First-principles data

formula	symmetry	method	result
BaPd2Zn	R-3m	BEEF-vdW	formation energy -0.6 eV per atom
Zr3P4	I-43d	HISS	volume 17 Å³ per atom